wurtzite-phase Al0.67Sc0.33N(0001) layer between two platinum (111) contacts held at the same potential, 8 cation planes thick, ordered alloy with zigzag chains of the rarer cation, fcc Pt strained to fit the film, single domain, with 1/3 O added for each outermost cation at its top interface, polarized away from the top interface / LDA on r²SCAN+rVV10 geometries (remark: the same calculation in HSE06 missed its lab check; an interface reacted) / n-type Schottky barrier with polarisation pointing away from the interface 1.22 eV / electron barrier height for polarization directed toward the interface 1.85 eV / hole Schottky barrier height with polarization pointing away from the interface 1.66 eV / depth of the valence-band maximum below the electrode Fermi level (P toward the interface) 1.03 eV
a single Mn adatom on Rh(111), unreacted with the surface / PBEsol (remark: the same calculation in r2SCAN+rVV10 missed its lab check) / E_bind vs. free atom (> 0 if bound) 3.98 eV
product complex of the gas-phase ligand exchange Sn(N(CH3)2)4 + Zn(C2H5)2 → Sn(N(CH3)2)3(C2H5) + Zn(N(CH3)2)(C2H5), spin singlet / PW6B95-D3(BJ)//ωB97X-D3(BJ) (remark: not checked against measurements) / enthalpy at 298 K with respect to the infinitely separated reactants -106.0 kJ/mol
a single Bi adatom on Zr(0001) / PBEsol (remark: the same calculation in r2SCAN+rVV10 missed its lab check on barriers) / lowest hopping diffusion barrier 0.082 eV
clean Ru(0001), band of the Si-Cl stretch of Cl bonded to Si (mixed with the Ru-Si stretch of Si bonded to three Cl and Ru; one mode per cell) at the reacting site after the step SiCl4 → SiCl3* + Cl*, cell area 1.0 nm² / r²SCAN+rVV10 (remark: such values missed their lab check in r2SCAN+rVV10; the product may have lower forms) / band position (harmonic approximation) 553 cm^-1
monoclinic hafnia [No. 14], interstitial nitrogen complexed with a tin dopant on a hafnium site, charge +2, spin 1/2, about C1 symmetry, nucleus: Hf with 7 O at 2.06 to 2.27 Å and 1 N at 2.38 Å, 2.38 Å from the atom with the most spin / HSE06 (remark: the isotropic part lacks core polarization) / ¹⁷⁷Hf isotropic hyperfine parameter a_iso -8.77 MHz / axial part (A∥ − A_iso)/2 of the ¹⁷⁷Hf hyperfine tensor -0.68 MHz
perovskite SrHfO3:(Bi,K) with 1 Bi and 1 K on the Sr sublattice, 8 formula units, lowest in energy of the configurations tested, no applied stress, space group Pm, referred to pseudocubic axes a ≤ b ≤ c / PBEsol on r²SCAN+rVV10 geometries (remark: this method missed its lab check) / optical relative permittivity parallel to a 4.65 / ion-clamped dielectric constant along b 4.64 / high-frequency relative permittivity parallel to the c axis 4.63
gallium(III) nitride, mercury dopant on a gallium site, charge +1, spin 1, about Cs symmetry, nucleus: Ga with 4 N at 1.93 to 1.94 Å, 1.94 Å from the atom with the most spin, mean of 2 alike / r²SCAN on HSE06 geometries / e²qQ/h for ⁶⁹Ga 9.07 MHz / net unpaired spin inside the atomic Voronoi polyhedron -0.004 electrons
OsAl [No. 221], beryllium diffusion via vacancies, replacing aluminum, with an aluminum-site vacancy as its partner / RPBE on r²SCAN geometries (remark: not checked against measurements; in the lowest pair an atom of Os has filled the Al vacancy and left its own site empty) / binding energy of the solute–vacancy pair (positive values mean binding) 0.04 eV
bare InAs(110), band of the antisymmetric Mo-O stretch of O bonded to In and Mo (one mode per cell) at the reacting site after the step MoO2Cl2 → MoO2Cl* + Cl*, 1.6 nm² cell / PBEsol (remark: the product may have lower forms) / mean internuclear distance r of the bonds taking part in the stretch 1.724 Å
amorphous gallium zinc oxide with an atomic Ga:Zn ratio of 5:1, O atom (bonded to 3 Ga at 1.86 to 1.95 Å), no defects, quench #7 / r2SCAN (remark: such values missed their lab check; a learned potential made the glass) / C_Q(¹⁷O) 6.32 MHz / EFG asymmetry parameter η 0.67
fluorine interstitial defect in amorphous In-Ga-Zn oxide of metal composition In:Ga:Zn = 1:1:2, at a site where it rests at charge -1 as a fluoride ion, with F bonded to In at 2.14 Å, In at 2.22 Å, In at 2.36 Å, Zn at 2.42 Å, Fermi level at the conduction band minimum, against ½F2 / r2SCAN (remark: a learned potential made the glass; not checked against measurements; one site in one model) / defect formation energy, q = -1 -2.71 eV
silicon, substitutional tellurium atom complexed with a substitutional platinum atom, net magnetization 1 μB (q = +1), 0 μB (q = 0) / HISS (remark: the spin is unsure; such values missed their lab check) / relaxation energy in charge state +1, from the equilibrium geometry of charge state 0 0.20 eV / Huang–Rhys factor S for relaxation in charge state +1 from the geometry of charge state 0 14 / effective mode energy in charge state +1, one-dimensional +1/0 configuration coordinate 15 meV / relaxation energy in charge state 0, from the equilibrium geometry of charge state +1 0.18 eV / Huang–Rhys factor S for relaxation in charge state 0 from the geometry of charge state +1 13 / effective mode energy in charge state 0, one-dimensional +1/0 configuration coordinate 14 meV
BP (space group F-43m) doped with C to 2.7×10²¹ cm⁻³ (6.25% substitution of B), periodic dopants in charge state q = 0, undoped lattice parameters from r2SCAN, w/o SOC / HSE06 on r²SCAN geometries (remark: not checked against measurements; the Fermi level is uncertain) / Fermi level relative to the conduction band minimum 0.472 eV
a-InGaZnO4 (low density, 4.75 g/cc), Ga atom (bonded to 4 O; 2.46 Å from the defect) at two interstitial H from a split H2 (charge 0; as one H on metal and a hydroxyl; the metals nearest to either H are Zn at 1.6 Å, Ga at 2.5 Å, Zn at 2.5 Å, Ga at 3.2 Å and In at 3.7 Å) / r2SCAN (remark: such values missed their lab check; a learned potential made the glass) / gallium-71 quadrupolar coupling C_Q 19.7 MHz / EFG asymmetry parameter η 0.47
Au interstitial in a-Si3N4, charge -1 e, most stable site in each amorphous cell, cell-averaged / r2SCAN (remark: a learned potential made the glass; the guest binds to a flaw of the glass in some cells) / QB(Au) -0.65 e / N↑ − N↓ 0.0 Bohr magnetons
Si DB backed by three Si atoms near the Si(001)/SiO2 interface, 0.7 Å into the Si from interface 2, total charge +1, reaction: Si-H → bare Si + H on a nearby anion / HSE06 (remark: one path at one site in one model; this method missed its lab check) / reverse barrier 0.41 eV
α-cristobalite SiO2(101) with 4.9 single silanols per nm², reaction O-Ni(acac)* + H2S → O-Ni(SH)* + Hacac (co-reactant's ligand exchange; following O-H* + Ni(acac)2 → O-Ni(acac)* + Hacac; the grafted Ni is bonded to one O and one OH of the surface), 1.63 nm² cell / r²SCAN+rVV10 / d(Ni-S) of the new bond, product 2.14 Å / d(H-O) of the new bond, product 0.96 Å
Sc on Hf's site near the interface of monoclinic HfO2(001) on amorphous SiO2, 1.1 Å into the monoclinic HfO2 from interface 2, at a site bonded to 7 O, Fermi level at the VBM of monoclinic HfO2, against hcp Sc and hcp Hf / r2SCAN (remark: one site in one model; not checked against measurements) / formation energy (q = +1) 2.38 eV / formation energy (q = 0) 2.64 eV / formation energy (q = -1) 3.30 eV
gas-phase ion-pair formation e⁻ + PtF(acac) → PtF⁻ + acac⁺ (rearranged) + e⁻, acac: acetylacetonato / r²SCAN-D4//ωB97X-D3(BJ) (remark: not checked against measurements) / minimum energy thermochemically required for the reaction at 0 K 10.07 eV
tetragonal SrTiO3 [I4/mcm], Tc on Ti's site, net spin 3 μB at charge 0 and 2 μB at charge -1 / DD-r²SCAN (remark: depends on the cell's size; may include a distortion of the host itself) / offset ΔQ of the potential energy curve minima for charge states 0 and -1 2.02 amu^½ Å / peak atomic displacement for the 0/-1 charge-state pair 0.09 Å
beta-silicon nitride [No. 176], aluminum dopant on a silicon site complexed with an aluminum dopant on a silicon site, most favourable atomic arrangement for each defect charge / DD-r²SCAN (remark: the supercell may bias an open shell's anisotropy; not checked against measurements) / minimum eigenvalue of the elastic dipole tensor P(q = -1), electron chemical potential at the VBM (positive for a defect that expands the host) 14.1 eV / middle principal elastic dipole moment at charge -1, Fermi level at VBM (sign convention: positive expands the crystal) 15.5 eV / most positive principal value of the elastic dipole tensor for charge state -1, Fermi level pinned at the VBM (positive for an expansive defect) 17.9 eV
(Ga, V) co-doped monoclinic ZrO2 (P21/c) with 3.12% Ga and 3.12% V on the cation sites, fully relaxed Zr30GaVO64 supercell, one special quasi-random structure / r²SCAN+rVV10 (remark: not checked against measurements) / mean high-frequency relative permittivity 4.96
the reaction H2* → 2 H* on Si-terminated IrSi(011) (axes b < a < c) precovered with 15.3 Si per nm², 1.57 nm² cell / r²SCAN+rVV10//rev-vdW-DF2 (remark: the same calculation in rev-vdW-DF2 missed its lab check on clean surfaces' barriers; the layer is metastable; the clean surface was searched harder than the layer; the clean surface's value is doubtful) / difference in gas-referenced transition-state energy between the covered and clean surfaces (covered − clean) 0.20 eV